Computed values

According to DFT-r2SCAN, Cr₂MnB₁₂ [#58] has a 58.4 nm reflectivity calculated with time-dependent DFT of 37.4 %, a 30.4 nm reflectivity calculated with time-dependent DFT of 1.06 %, an absorption length at 58.4 nm (TDDFT) of 6.4 nm and an absorption length at 30.4 nm (TDDFT) of 39.6 nm.

At the DFT-HSE06 level, ErSc₃O₆ [#24] (remark: 4f levels left out) shows a computed min. direct gap of 5.80 eV.

According to r²SCAN with independent particles and HSE06's gap, at 589 nm, Ag₂W₂O₇ [#2] has a birefringence at 589 nm (if below the direct band gap) of 0.119 and a n at 589 nm (for ħω < direct E_g) of 2.27.

At the DFT-r2SCAN level, Ti2Ag2In [I4/mmm] shows a spectral width of the hyperbolic region of 0.00 eV, a C* of 2, a perceptual lightness L* of 76, an a* of -2, a b* value of -2 and a lowest principal plasma energy of 2.41 eV.

According to DFT-r2SCAN, K₂NbO₃(OH) [#1] has a high-frequency dielectric constant ε_∞ (r2SCAN) of 3.67.

According to r²SCAN+rVV10, LiSrBi₂Br [#59] has a ΔH_f of -1.09 eV atom⁻¹.

At the G0W0 with spin-orbit coupling level, Li₅BiSe₄ [#71] shows a computed energy gap of 2.00 eV.

According to DFT-HSE06, NaBeP [#12] has a ΔH_f of -0.43 eV atom⁻¹.

According to DFT-r2SCAN, GdIrH2 [P63/mmc] has a frequency of the highest optical mode at q = 0 neglecting LO–TO splitting of 2013 cm-1, a minimum optical vibrational frequency of 52 cm-1 and a ν(H) for oscillation in unison with its own images of 1333 cm-1.

According to DFT-HSE06, NaLi2Zn3P3 [Imm2] has a computed energy gap of 1.99 eV.

According to DFT-r2SCAN, La2BiO4Br [P4mm] has a maximum thickness-extensional electromechanical coupling k_t² of 3.1 %, a maximum longitudinal piezoelectric coefficient d_33 of 12.1 pC/N, a piezoelectric coefficient e_33 along the direction of its maximum of 0.44 C m⁻², a maximum piezoelectric voltage constant g_33 of 86.0 mV m/N, a hydrostatic piezoelectric strain constant of 6.4 pC/N and a highest piezoelectric charge constant in shear of 27.2 pC/N.

According to DFT-HSE06, rocksalt ScAs has a mass density of 4.87 g/cm3 and a decomposition energy ΔE_d (compound minus competing phases) of -411 meV atom⁻¹.